DFT results

KCuZrSe3 (Cmcm), (130) surface / r²SCAN / surface energy 0.38 J/m2
ZnMnSi2O6(110) surface (P21/c, #14) / r2SCAN+U / surface energy 0.91 J/m2
calcite LuBO3 (R-3c), (11-26) surface / r2SCAN+rVV10 / surface energy 1.27 J/m2
intermetallic CaAl5(21-31) surface (P6/mmm, #191) / r2SCAN+rVV10 / surface energy 1.02 J/m2
intermetallic Ni2TiAl(331) surface (Fm-3m, #225), spin polarisation off / r²SCAN / surface energy 2.21 J/m2
palladium antimonide Pd3Sb (Pmma, #51), (101)-oriented surface / r²SCAN / surface energy 1.16 J/m2
RaSi4O9(11-21) surface (P321, #150) / r²SCAN / surface energy 1.13 J/m2
intermetallic HoMgIn(20-21) surface (P-62m, #189) / r²SCAN / surface energy 1.16 J/m2
C14 Laves phase Mg2Cu3Si(20-21) surface / r²SCAN / surface energy 1.48 J/m2
intermetallic Sr2Ag2Al(311) surface (Fdd2, #43) / PBEsol / surface energy 0.73 J/m2
scandium telluride Sc3Te (Cmcm, #63), (112)-oriented surface / r²SCAN / surface energy 0.97 J/m2
nickel osmium antimonide NiOsSb6 (C2/m, #12), (100)-oriented surface, spin polarisation off / PBEsol / surface energy 0.89 J/m2